Calculations on an O atom (neighbours Ga at 1.86 Å (which has 4 O), Ga at 1.87 Å (4 O), In at 2.23 Å (5 O)) in amorphous InGaZnO4 of low density (5.24 g/cm³) (defect-free, quenched sample 3, 1 eV broadening, energy scale calibrated to ZnO's measured peak) with r²SCAN with half a core hole (remark: such values missed their lab check; a learned potential made the glass) yield an O K-edge onset energy (σ = 0.25 Mb) of 532.57 eV, an O K-edge XAS intensity-weighted average energy (IWAE, 528–548 eV) of 538.64 eV and an energy of the absorption maximum in the single-peaked O K-edge spectrum of 536.2 eV.

Calculations on a Si3≡Si• dangling bond near the SiO$_{2}$/Si(001) interface, model 3 (0.8 Å into the Si from interface 2, total charge -1, reaction: Si-H + H in a bond of the channel → bare Si + H2) with r2SCAN meta-GGA (remark: one path at one site in one model; the bonds that change differ from those named; the reactants have a lower arrangement; the products have a lower arrangement; only H's modes are counted; the same calculation in HSE06 missed its lab check) yield a change in forward barrier height due to zero-point energy, for hydrogen of -0.131 eV, a ΔE$_{ZPE}$‡ (forward, D) of -0.093 eV, a zero-point energy correction to the reverse barrier for hydrogen of -0.096 eV, a ZPVE correction to the reverse reaction barrier with D of -0.068 eV, a change in reaction energy due to zero-point energy, for hydrogen of -0.035 eV and a change in reaction energy due to zero-point energy, deuterated of -0.025 eV.